Simulation summary

formula & symmetry & theory & remark & result \\
\hline
cubic La3SnO & Pm-3m, cubic & AM05 & without LO-TO splitting & highest optical phonon frequency at Γ 360 1/cm \\
tetragonal Lu2Ga & I4/mmm, tetragonal & DFT-r2SCAN & - & mass density 9.778 g cm⁻³; average nearest-neighbor distance 3.019 Å; lattice constant a 3.336 Å; c 12.81 Å; average distance from the Lu site to its 13 nearest neighbors 3.334 Å \\
rhombohedral SrNiH6 & R-3m, rhombohedral & DFT-HSE06 & - & theoretical min. direct gap 3.571 eV \\
TiTa2Nb2 & C2/m & mBEEF & - & V/N 17.3 A^3/atom \\